Simulation summary

* normal Ge-Ge bond in the near-interface region of GeO2 on (001)-oriented Ge (model 2), 0.0 Å into the Ge from interface 1, total charge 0, reaction: Ge-Ge + H2 → Ge-H + H-Ge: RPBE + transition-state theory with a kT/h prefactor (remark: one path at one site in one model; not checked against measurements) base-10 logarithm of the zero-point-corrected forward rate in s⁻¹ at 125 °C -11.5, base-10 logarithm of the zero-point-corrected forward rate in s⁻¹ at 400 °C -1.3, log10 k_−1 (k_−1 in s⁻¹, reverse step, ZPE-corrected) at 125 °C -4.3, log10 k_−1 (k_−1 in s⁻¹, reverse step, ZPE-corrected) at 400 °C 3.0
* intact Al–O bond near the interface between Al2O3 and 4H-SiC(0001), 1.3 Å into the amorphous Al2O3 from interface 1, the Si face, (0001), of 4H-SiC against Al2O3, total charge 0, reaction: among the atoms of Al-O + HF, a step that breaks O-H and forms O-H: r²SCAN+rVV10 + transition-state theory with a kT/h prefactor (remark: one path at one site in one model; a more direct path may be much lower; not checked against measurements) base-10 logarithm of the zero-point-corrected forward rate in s⁻¹ at 125 °C 0.2, base-10 logarithm of the zero-point-corrected forward rate in s⁻¹ at 400 °C 5.6, log10 k_−1 (k_−1 in s⁻¹, reverse step, ZPE-corrected) at 125 °C 5.2, log10 k_−1 (k_−1 in s⁻¹, reverse step, ZPE-corrected) at 400 °C 8.6
* a Si dangling bond (backed by two Si and one O) near the interface of SiO2 on Si(001) (model 3), 0.7 Å into the Si from interface 2, total charge -1, reaction: Si-H → H in one of that atom's back bonds: r²SCAN + transition-state theory with a kT/h prefactor (remark: one path at one site in one model; a carrier stays in the bands, so the reacting atoms have another charge; the same calculation in HSE06 missed its lab check) base-10 logarithm of the zero-point-corrected forward rate in s⁻¹ at 125 °C -10.1, base-10 logarithm of the zero-point-corrected forward rate in s⁻¹ at 400 °C -0.5
* Si dangling bond back-bonded to three Si atoms near the HfSiO4/Si(001) interface, 0.6 Å into the Si from interface 1, the upper (001) face of Si against HfSiO4, total charge 0, reaction: Si-H → H in one of that atom's back bonds: RPBE + transition-state theory with a kT/h prefactor (remark: one path at one site in one model; the same calculation in HSE06 missed its lab check) base-10 logarithm of the zero-point-corrected forward rate in s⁻¹ at 125 °C -7.0, base-10 logarithm of the zero-point-corrected forward rate in s⁻¹ at 400 °C 1.3
* intact Al–O bond close to the Al2SiO5/GaN(0001) interface, 1.4 Å into the amorphous Al2SiO5 from interface 1, the Ga face, (0001), of GaN against Al2SiO5, total charge 0, reaction: among the atoms of Al-O + HF, a step that breaks O-H, O-Al, O-Al, Al-F, Al-O and Al-F and forms O-H, Al-O, Al-F and Al-O: HSE06 + transition-state theory with a kT/h prefactor (remark: one path at one site in one model; a more direct path may be much lower; an end point may not be fully relaxed; more than one step, with one saddle converged; not checked against measurements) base-10 logarithm of the zero-point-corrected forward rate in s⁻¹ at 125 °C 0.8, base-10 logarithm of the zero-point-corrected forward rate in s⁻¹ at 400 °C 6.0
* an O vacancy near the interface of SiO2 on the polar faces of GaN, 1.2 Å into the amorphous SiO2 from interface 1, the Ga face, (0001), of GaN against SiO2, total charge +2, reaction: H in the O vacancy + H on a nearby anion → the vacancy + H2: HISS + transition-state theory with a kT/h prefactor (remark: one path at one site in one model; not checked against measurements) base-10 logarithm of the zero-point-corrected forward rate in s⁻¹ at 125 °C 6.0, base-10 logarithm of the zero-point-corrected forward rate in s⁻¹ at 400 °C 9.1, log10 k_−1 (k_−1 in s⁻¹, reverse step, ZPE-corrected) at 125 °C 2.2, log10 k_−1 (k_−1 in s⁻¹, reverse step, ZPE-corrected) at 400 °C 6.8
* regular Ga–O bond near the a-SiO2/β-Ga2O3(-201) interface, 0.0 Å into the β-Ga2O3 from interface 1, total charge 0, reaction: Ga-O + HF → Ga-F + H-O: HISS + transition-state theory with a kT/h prefactor (remark: one path at one site in one model; a route with other bond changes is lower; may include a change elsewhere in the stack; not checked against measurements) base-10 logarithm of the zero-point-corrected forward rate in s⁻¹ at 125 °C -3.9, base-10 logarithm of the zero-point-corrected forward rate in s⁻¹ at 400 °C 3.2, log10 k_−1 (k_−1 in s⁻¹, reverse step, ZPE-corrected) at 125 °C -2.5, log10 k_−1 (k_−1 in s⁻¹, reverse step, ZPE-corrected) at 400 °C 4.0
* singly coordinated O bonded to one Si near the a-SiO2/monolayer MoS2 interface, 1.6 Å into the amorphous SiO2 from interface 1, total charge 0, reaction: O-H + H′2 → O-H′ + HH′: RPBE + transition-state theory with a kT/h prefactor (remark: one path at one site in one model; the same calculation in HSE06 missed its lab check) base-10 logarithm of the zero-point-corrected forward rate in s⁻¹ at 125 °C -13.4, base-10 logarithm of the zero-point-corrected forward rate in s⁻¹ at 400 °C -2.4, log10 k_−1 (k_−1 in s⁻¹, reverse step, ZPE-corrected) at 125 °C -13.4, log10 k_−1 (k_−1 in s⁻¹, reverse step, ZPE-corrected) at 400 °C -2.4
* regular Si-Si bond near the SiO2/Si0.5Ge0.5(001) interface with Si0.5Ge0.5 strained to Si, 1.6 Å into the Si0.5Ge0.5 from interface 1, total charge 0, reaction: Si-Si + NH3 → Si-NH2 + H-Si: RPBE + transition-state theory with a kT/h prefactor (remark: one path at one site in one model; an end point may not be fully relaxed; the start differs between HSE06 and r2SCAN; not checked against measurements) base-10 logarithm of the zero-point-corrected forward rate in s⁻¹ at 125 °C -15.7, base-10 logarithm of the zero-point-corrected forward rate in s⁻¹ at 400 °C -3.8
* regular Si-O bond near the interface of SiO2 on the polar faces of Al0.25Ga0.75N, 1.6 Å into the amorphous SiO2 from interface 1, the metal face, (0001), of Al0.25Ga0.75N against SiO2, total charge 0, reaction: Si-O + H2O → Si-OH + H-O: HSE06 + transition-state theory with a kT/h prefactor (remark: one path at one site in one model; the molecule starts bonded to another atom; may include a change elsewhere in the stack; not checked against measurements) base-10 logarithm of the zero-point-corrected forward rate in s⁻¹ at 125 °C -12.1, base-10 logarithm of the zero-point-corrected forward rate in s⁻¹ at 400 °C -1.6
* regular hafnium–oxygen bond near the interface of HfO2 on silicon(001), 1.7 Å into the amorphous HfO2 from interface 1, the upper (001) face of Si against HfO2, total charge 0, reaction: among the atoms of Hf-O + HF, a step that breaks Si-O, O-Hf, O-H and Hf-F and forms Si-F, O-H and O-Hf: HSE06 + transition-state theory with a kT/h prefactor (remark: one path at one site in one model; a more direct path may be much lower; not checked against measurements) base-10 logarithm of the zero-point-corrected forward rate in s⁻¹ at 125 °C -17.7, base-10 logarithm of the zero-point-corrected forward rate in s⁻¹ at 400 °C -5.0, log10 k_−1 (k_−1 in s⁻¹, reverse step, ZPE-corrected) at 125 °C 0.7, log10 k_−1 (k_−1 in s⁻¹, reverse step, ZPE-corrected) at 400 °C 5.9
* a Ga dangling bond (backed by three As) near the interface of Al2O3 on In0.5Ga0.5As(110), 1.2 Å into the In0.5Ga0.5As from interface 1, the upper (110) face of In0.5Ga0.5As against Al2O3, total charge 0, reaction: Ga-H → bare Ga + H in a nearby bond: HISS + transition-state theory with a kT/h prefactor (remark: one path at one site in one model; the bonds that change differ from those named; an end point may not be fully relaxed; not checked against measurements) base-10 logarithm of the zero-point-corrected forward rate in s⁻¹ at 125 °C -8.0, base-10 logarithm of the zero-point-corrected forward rate in s⁻¹ at 400 °C 0.7, log10 k_−1 (k_−1 in s⁻¹, reverse step, ZPE-corrected) at 125 °C 7.6, log10 k_−1 (k_−1 in s⁻¹, reverse step, ZPE-corrected) at 400 °C 10.0
* O vacancy in the interfacial region between HfO2 and the Ga-terminated GaAs(001) substrate, 0.1 Å into the GaAs from interface 1, the upper cation-terminated (001) face of GaAs against HfO2, total charge 0, reaction: the O vacancy + H2 → 2 H on its cations: HISS + transition-state theory with a kT/h prefactor (remark: one path at one site in one model; not checked against measurements) base-10 logarithm of the zero-point-corrected forward rate in s⁻¹ at 125 °C -7.5, base-10 logarithm of the zero-point-corrected forward rate in s⁻¹ at 400 °C 1.1
* SiO2 on Si0.75Ge0.25(110) strained to the silicon lattice, Si dangling bond (backed by three Si, a centre of the Pb family) near the interface, 0.7 Å into the Si0.75Ge0.25 from interface 2, total charge -1, reaction: Si-H + H in a bond of the channel → bare Si + H2: HSE06 + transition-state theory with a kT/h prefactor (remark: one path at one site in one model; the bonds that change differ from those named; a higher saddle may be missing; a lower spin state wasn't relaxed; this method missed its lab check) base-10 logarithm of the zero-point-corrected forward rate in s⁻¹ at 125 °C 0.8, base-10 logarithm of the zero-point-corrected forward rate in s⁻¹ at 400 °C 6.0, log10 k_−1 (k_−1 in s⁻¹, reverse step, ZPE-corrected) at 125 °C -1.2, log10 k_−1 (k_−1 in s⁻¹, reverse step, ZPE-corrected) at 400 °C 4.8
* vacant O site near the boundary between non-crystalline La2O3 and non-crystalline HfO2, 1.2 Å into the amorphous La2O3 from interface 1, total charge +1, reaction: H in the O vacancy → the vacancy + H on a nearby anion: r²SCAN + transition-state theory with a kT/h prefactor (remark: one path at one site in one model; an end point may not be fully relaxed; may include a change elsewhere in the stack; not checked against measurements) base-10 logarithm of the zero-point-corrected forward rate in s⁻¹ at 125 °C -19.4, base-10 logarithm of the zero-point-corrected forward rate in s⁻¹ at 400 °C -6.0
* HfO2/GaN(0001) interface with a nearby oxygen vacancy, 0.8 Å into the amorphous HfO2 from interface 1, the Ga face, (0001), of GaN against HfO2, total charge +1, reaction: H in the O vacancy → the vacancy + H on a nearby anion: r²SCAN + transition-state theory with a kT/h prefactor (remark: one path at one site in one model; not checked against measurements) base-10 logarithm of the zero-point-corrected forward rate in s⁻¹ at 125 °C -11.4, base-10 logarithm of the zero-point-corrected forward rate in s⁻¹ at 400 °C -1.2
* vacant oxygen site near the boundary between amorphous Al2O3 and the (-201) face of β-phase Ga2O3, 0.7 Å into the amorphous Al2O3 from interface 2, total charge +2, reaction: H in the O vacancy + H on a nearby anion → the vacancy + H2: HISS + transition-state theory with a kT/h prefactor (remark: one path at one site in one model; the reactants have a lower arrangement; not checked against measurements) base-10 logarithm of the zero-point-corrected forward rate in s⁻¹ at 125 °C 6.1, base-10 logarithm of the zero-point-corrected forward rate in s⁻¹ at 400 °C 9.1
* a Ge dangling bond (backed by three Ge) near the interface of HfO2 on Ge(001), 0.7 Å into the Ge from interface 2, the lower (001) face of Ge against HfO2, total charge 0, reaction: Ge-H → bare Ge + H on a nearby anion: HSE06 + transition-state theory with a kT/h prefactor (remark: one path at one site in one model; not checked against measurements) base-10 logarithm of the zero-point-corrected forward rate in s⁻¹ at 125 °C 4.6, base-10 logarithm of the zero-point-corrected forward rate in s⁻¹ at 400 °C 8.2, log10 k_−1 (k_−1 in s⁻¹, reverse step, ZPE-corrected) at 125 °C -3.7, log10 k_−1 (k_−1 in s⁻¹, reverse step, ZPE-corrected) at 400 °C 3.3
* an O vacancy near the interface of SiO2 on the polar faces of 4H-SiC, 5.6 Å into the amorphous SiO2 from interface 2, the C face, (000-1), of 4H-SiC against SiO2, total charge 0, reaction: Si-Si + H2O → Si-OH + H-Si: r²SCAN + transition-state theory with a kT/h prefactor (remark: one path at one site in one model; an end point may not be fully relaxed; not checked against measurements) base-10 logarithm of the zero-point-corrected forward rate in s⁻¹ at 125 °C -9.0, base-10 logarithm of the zero-point-corrected forward rate in s⁻¹ at 400 °C 0.2, log10 k_−1 (k_−1 in s⁻¹, reverse step, ZPE-corrected) at 125 °C -26.2, log10 k_−1 (k_−1 in s⁻¹, reverse step, ZPE-corrected) at 400 °C -10.0
* Al3≡N• dangling bond near the Al2O3/Al0.25Ga0.75N(0001) interface, 1.1 Å into the Al0.25Ga0.75N from interface 2, the N face, (000-1), of Al0.25Ga0.75N against Al2O3, total charge 0, reaction: N-H + H′2 → N-H′ + HH′: HSE06 + transition-state theory with a kT/h prefactor (remark: one path at one site in one model; not checked against measurements) base-10 logarithm of the zero-point-corrected forward rate in s⁻¹ at 125 °C -11.3, base-10 logarithm of the zero-point-corrected forward rate in s⁻¹ at 400 °C -1.2, log10 k_−1 (k_−1 in s⁻¹, reverse step, ZPE-corrected) at 125 °C -11.3, log10 k_−1 (k_−1 in s⁻¹, reverse step, ZPE-corrected) at 400 °C -1.2
* •O=Hf2 center near the interface of a-HfO2 with single-layer WS2, 1.2 Å into the amorphous HfO2 from interface 1, total charge 0, reaction: O-H + H′2 → O-H′ + HH′: r²SCAN+rVV10 + transition-state theory with a kT/h prefactor (remark: one path at one site in one model; not checked against measurements) base-10 logarithm of the zero-point-corrected forward rate in s⁻¹ at 125 °C -3.0, base-10 logarithm of the zero-point-corrected forward rate in s⁻¹ at 400 °C 3.8, log10 k_−1 (k_−1 in s⁻¹, reverse step, ZPE-corrected) at 125 °C -3.0, log10 k_−1 (k_−1 in s⁻¹, reverse step, ZPE-corrected) at 400 °C 3.8
* oxygen monovacancy in the near-interface region of HfO2/SiO2 on (001) Si0.75Ge0.25 under Si-matched in-plane strain, 1.2 Å into the amorphous SiO2 from interface 1, the upper (001) face of Si0.75Ge0.25 against SiO2, total charge 0, reaction: Si-Si + H2O → Si-OH + H-Si: r²SCAN + transition-state theory with a kT/h prefactor (remark: one path at one site in one model; may include a change elsewhere in the stack; not checked against measurements) base-10 logarithm of the zero-point-corrected forward rate in s⁻¹ at 125 °C 5.6, base-10 logarithm of the zero-point-corrected forward rate in s⁻¹ at 400 °C 8.8, log10 k_−1 (k_−1 in s⁻¹, reverse step, ZPE-corrected) at 125 °C -20.8, log10 k_−1 (k_−1 in s⁻¹, reverse step, ZPE-corrected) at 400 °C -6.8
* near-interface regular Si–O bond, a-Y2O3 on a-SiO2, 0.7 Å into the amorphous SiO2 from interface 1, total charge 0, reaction: Si-O + H2 → Si-H + H-O: r²SCAN+rVV10 + transition-state theory with a kT/h prefactor (remark: one path at one site in one model; may include a change elsewhere in the stack; not checked against measurements) base-10 logarithm of the zero-point-corrected forward rate in s⁻¹ at 125 °C -3.8, base-10 logarithm of the zero-point-corrected forward rate in s⁻¹ at 400 °C 3.3, log10 k_−1 (k_−1 in s⁻¹, reverse step, ZPE-corrected) at 125 °C -3.0, log10 k_−1 (k_−1 in s⁻¹, reverse step, ZPE-corrected) at 400 °C 3.7
* near-interface As dangling bond with two As-Ga back bonds in Al2O3/As-terminated GaAs(001), 0.7 Å into the GaAs from interface 1, the upper As-terminated (001) face of GaAs against Al2O3, total charge +1, reaction: As-H → bare As + H in a nearby bond: r²SCAN + transition-state theory with a kT/h prefactor (remark: one path at one site in one model; a route with other bond changes is lower; the bonds that change differ from those named; not checked against measurements) base-10 logarithm of the zero-point-corrected forward rate in s⁻¹ at 125 °C -4.4, base-10 logarithm of the zero-point-corrected forward rate in s⁻¹ at 400 °C 2.9, log10 k_−1 (k_−1 in s⁻¹, reverse step, ZPE-corrected) at 125 °C 6.2, log10 k_−1 (k_−1 in s⁻¹, reverse step, ZPE-corrected) at 400 °C 9.2
* near-interface regular Si–O bond, a-Al2O3 on a-SiO2, 0.4 Å into the amorphous Al2O3 from interface 1, total charge 0, reaction: Si-O + HF → Si-F + H-O: r²SCAN+rVV10 + transition-state theory with a kT/h prefactor (remark: one path at one site in one model; an end point may not be fully relaxed; not checked against measurements) base-10 logarithm of the zero-point-corrected forward rate in s⁻¹ at 125 °C -12.2, base-10 logarithm of the zero-point-corrected forward rate in s⁻¹ at 400 °C -1.7, log10 k_−1 (k_−1 in s⁻¹, reverse step, ZPE-corrected) at 125 °C 3.1, log10 k_−1 (k_−1 in s⁻¹, reverse step, ZPE-corrected) at 400 °C 7.3
* regular Al-O bond near the interface of orthorhombic HfO2(100) on amorphous Al2O3, 1.1 Å into the amorphous Al2O3 from interface 1, total charge 0, reaction: Al-O + H2 → Al-H + H-O: r²SCAN+rVV10 + transition-state theory with a kT/h prefactor (remark: one path at one site in one model; may include a change elsewhere in the stack; r2SCAN's zero-point terms may not suit the hybrids; not checked against measurements) base-10 logarithm of the zero-point-corrected forward rate in s⁻¹ at 125 °C 4.2, base-10 logarithm of the zero-point-corrected forward rate in s⁻¹ at 400 °C 8.0, log10 k_−1 (k_−1 in s⁻¹, reverse step, ZPE-corrected) at 125 °C 7.9, log10 k_−1 (k_−1 in s⁻¹, reverse step, ZPE-corrected) at 400 °C 10.2
* dangling bond on a silicon atom with two Si and one O nearest neighbors, in the vicinity of the Al2O3/Si(001) interface, 0.6 Å into the Si from interface 2, the lower (001) face of Si against Al2O3, total charge 0, reaction: Si-F + H2O → Si-OH + HF: HISS + transition-state theory with a kT/h prefactor (remark: one path at one site in one model; an end point may not be fully relaxed; not checked against measurements) base-10 logarithm of the zero-point-corrected forward rate in s⁻¹ at 125 °C -12.7, base-10 logarithm of the zero-point-corrected forward rate in s⁻¹ at 400 °C -2.0
* regular Si–O bond near the m-HfO2(001)/a-SiO2 interface, 0.6 Å into the amorphous SiO2 from interface 1, total charge 0, reaction: Si-O + a free H atom → Si• + H-O: LC-ωPBE + transition-state theory with a kT/h prefactor (remark: one path at one site in one model; the bonds that change differ from those named; the path may cross electronic states; not checked against measurements) base-10 logarithm of the zero-point-corrected forward rate in s⁻¹ at 125 °C 4.1, base-10 logarithm of the zero-point-corrected forward rate in s⁻¹ at 400 °C 7.9
* O-vacancy defect close to the Al2O3 (amorphous)/SnO(001) heterointerface, 1.7 Å into the amorphous Al2O3 from interface 1, total charge 0, reaction: the O vacancy + H2 → 2 H on its cations: HISS + transition-state theory with a kT/h prefactor (remark: one path at one site in one model; not checked against measurements) base-10 logarithm of the zero-point-corrected forward rate in s⁻¹ at 125 °C 1.1, base-10 logarithm of the zero-point-corrected forward rate in s⁻¹ at 400 °C 6.2, log10 k_−1 (k_−1 in s⁻¹, reverse step, ZPE-corrected) at 125 °C -9.5, log10 k_−1 (k_−1 in s⁻¹, reverse step, ZPE-corrected) at 400 °C -0.1
* a Si dangling bond (backed by two O and one Ge) near the interface of SiO2 on Ge(001), 1.1 Å into the amorphous SiO2 from interface 2, total charge 0, reaction: Si• + HCl → Si-Cl + H: RPBE + transition-state theory with a kT/h prefactor (remark: one path at one site in one model; not checked against measurements) base-10 logarithm of the zero-point-corrected forward rate in s⁻¹ at 125 °C 8.5, base-10 logarithm of the zero-point-corrected forward rate in s⁻¹ at 400 °C 10.5
* threefold-coordinated C with one dangling bond and three C neighbours, near the SiO2/diamond(111) interface, 0.7 Å into the diamond from interface 1, total charge 0, reaction: C• + H2O → C-OH + H: r²SCAN+rVV10 + transition-state theory with a kT/h prefactor (remark: one path at one site in one model; an end point may not be fully relaxed; not checked against measurements) base-10 logarithm of the zero-point-corrected forward rate in s⁻¹ at 125 °C -24.0, base-10 logarithm of the zero-point-corrected forward rate in s⁻¹ at 400 °C -8.7, log10 k_−1 (k_−1 in s⁻¹, reverse step, ZPE-corrected) at 125 °C 4.7, log10 k_−1 (k_−1 in s⁻¹, reverse step, ZPE-corrected) at 400 °C 8.3